Calculated properties

compound; symmetry; system; theory; result
indium vanadate-V; -; +1.5% biaxial strain in the (001) plane; PBEsol+DMFT; "largest lasting magnetic moment of any d shell in the paramagnetic regime 0.046 μB; largest instantaneous d-shell magnetic moment 1.455 μB"
IrRu2; I4/mmm, #139; -; PBEsol+DMFT; "largest lasting magnetic moment of any d shell in the paramagnetic regime 0.129 μB; largest instantaneous d-shell magnetic moment 1.585 μB; quasiparticle mass renormalisation 1.145"
γ′-Ni3Al; Pm-3m; +1% uniaxial strain along [001]; PBEsol+DMFT; "largest lasting magnetic moment of any d shell in the paramagnetic regime 0.155 μB; largest instantaneous d-shell magnetic moment 1.000 μB; quasiparticle mass renormalisation 1.660"
Sc2TiN3; P-3m1; on the lattice of Sc2HfN3; PBEsol+DMFT; "largest lasting magnetic moment of any d shell in the paramagnetic regime 0.102 μB; largest instantaneous d-shell magnetic moment 1.372 μB; quasiparticle mass renormalisation 1.148"
NaLi2MoF6; R-3, #148; -3% uniaxial strain along [0001]; PBEsol+DMFT; "largest lasting magnetic moment of any d shell in the paramagnetic regime 2.874 μB; largest instantaneous d-shell magnetic moment 2.966 μB"
Cr5FeIr2N2; I4/mmm, #139; -; PBEsol+DMFT; "largest lasting magnetic moment of any d shell in the paramagnetic regime 1.048 μB; largest instantaneous d-shell magnetic moment 2.330 μB; quasiparticle mass renormalisation 2.080"
MnAs2; Pnnm, #58; -; PBEsol+DMFT; "largest lasting magnetic moment of any d shell in the paramagnetic regime 1.194 μB; largest instantaneous d-shell magnetic moment 2.169 μB; quasiparticle mass renormalisation 2.570"
Mo2RhPt; Pmmm, #47; -; PBEsol+DMFT; "largest lasting magnetic moment of any d shell in the paramagnetic regime 0.116 μB; largest instantaneous d-shell magnetic moment 1.771 μB; quasiparticle mass renormalisation 1.126"
Ti2CrMn2Fe; C2/m, #12; -; PBEsol+DMFT; "largest lasting magnetic moment of any d shell in the paramagnetic regime 0.822 μB; largest instantaneous d-shell magnetic moment 2.225 μB; quasiparticle mass renormalisation 1.752"
RbKNaRhH6; P3m1, #156; -; PBEsol+DMFT; "largest lasting magnetic moment of any d shell in the paramagnetic regime 0.021 μB; largest instantaneous d-shell magnetic moment 1.047 μB"
VCrNi10; C2/m, #12; -; PBEsol+DMFT; "largest lasting magnetic moment of any d shell in the paramagnetic regime 1.544 μB; largest instantaneous d-shell magnetic moment 2.538 μB; quasiparticle mass renormalisation 1.922"
manganese metasilicate (MnSiO3); Pmma, #51; on the lattice of CuSiO3; PBEsol+DMFT; "largest lasting magnetic moment of any d shell in the paramagnetic regime 4.820 μB; largest instantaneous d-shell magnetic moment 4.838 μB"